Simulation summary

| formula | symmetry | case | functional | mean sizes of spin moments in atomic spheres (Ir) [μB] |
|---|---|---|---|---|
| Ir<sub>0.75</sub>Ge<sub>0.25</sub>O<sub>2</sub> | P4<sub>2</sub>/mnm, No. 136 | random solid solution | DFT (r2SCAN) | 0.10 |